| crystal | case | theory | remark | oxygen-17 quadrupolar coupling C_Q [MHz] |
|---|---|---|---|---|
| amorphous mixed oxide of indium, gallium and zinc in the atomic proportions 3:1:2 | O atom (bonded to 3 In and 1 Zn; 3.77 Å from the defect) at interstitial H (charge -1; as H on metal; nearest metals Zn at 1.8 Å, In at 1.9 Å, Zn at 2.5 Å, In at 2.7 Å and Ga at 3.3 Å) | LAK on r2SCAN geometries | such values missed their lab check; a learned potential made the glass; usually not the lowest form at this charge; includes a lasting rearrangement of the glass | 2.35 |